{"formula": "α-cristobalite SiO2(101) surface with 4.9 single silanols/nm²", "case": "etch step (*NH)2(*O)SiF + H2O(g) → (*NH)2SiF(OH) + *OH (H2O breaking the Si-O back bond; NH in place of two of the site's O neighbours), simulation box with 1.63 nm² in-plane area", "xc": "transition-state theory on HSE06-D3(BJ)//r2SCAN+rVV10 with a CCSD(T) cluster correction", "remark": "r2SCAN+rVV10 missed its lab check on barriers", "log10(r/s⁻¹) for barrier crossing per vacant site from the gas at 1 Torr and 25 °C": -23.4, "log10(r/s⁻¹) for barrier crossing per vacant site from the gas at 1 Torr and 250 °C": -12.6, "log10(r/s⁻¹) for barrier crossing per vacant site from the gas at 1 Torr and 600 °C": -6.7, "log10 of the forward rate constant (s⁻¹) at 25 °C, starting from the adsorbed reactant": -22.9, "log10 of the forward rate constant (s⁻¹) at 250 °C, starting from the adsorbed reactant": -8.0, "log10 of the forward rate constant (s⁻¹) at 600 °C, starting from the adsorbed reactant": 0.0}
{"formula": "Si(111) saturated with one H on every outermost Si atom", "case": "reaction Si-H* + HfCl4 → Si-HfCl3* + HCl (ligand exchange on a hydrogen-ended surface), slab model with a 1.15 nm² lateral cell", "xc": "transition-state theory on ωB97M-V//r2SCAN+rVV10", "remark": "not checked against measurements", "log10(rate/s⁻¹) per free site from the gas at 1 Torr, 100 °C": -22.8, "log10(rate/s⁻¹) per free site from the gas at 1 Torr, 200 °C": -17.7, "log10(rate/s⁻¹) per free site from the gas at 1 Torr, 300 °C": -14.3, "log10(rate/s⁻¹) per free site from the gas at 1 Torr, 400 °C": -11.9, "base-10 logarithm of the rate constant (s⁻¹) at 100 °C, with the adsorbed state as the initial state": -16.6, "base-10 logarithm of the rate constant (s⁻¹) at 200 °C, with the adsorbed state as the initial state": -10.4}